{"formula": "Ta3AgAu", "sg": "No. 8", "xc": "vdW-DF-C09", "D(E) averaged from about 0.4 eV below to about 0.4 eV above E_F [states/eV per atom]": 0.592}
{"formula": "Ti4CoNi3Si4", "sg": "No. 6", "case": "under uniaxial strain of -3% in the [010] direction", "xc": "mBEEF", "D(E) averaged from about 0.4 eV below to about 0.4 eV above E_F [states/eV per atom]": 0.568}
{"formula": "FeIr2Zn", "sg": "P4/mmm", "case": "+2% biaxial strain in the (001) plane", "xc": "MVS", "D(E) averaged from about 0.4 eV below to about 0.4 eV above E_F [states/eV per atom]": 0.637, "spin polarization near the Fermi level [%]": -5.82, "largest atomic spin magnetic moment [Bohr magnetons]": 3.209}
{"formula": "Mn5B2", "sg": "C2/c", "case": "+1% uniaxial strain along [010]", "xc": "HSE06", "remark": "doubtful: the result may owe much to the strain of another method's geometry", "D(E) averaged from about 0.4 eV below to about 0.4 eV above E_F [states/eV per atom]": 0.312, "spin polarization near the Fermi level [%]": -17.94, "largest atomic spin magnetic moment [Bohr magnetons]": 3.164}